Calculations on ZrSnGe4Si2O16 (No. 8) with PBEsol yield a mean atomic volume of 9.8 Å³ per atom.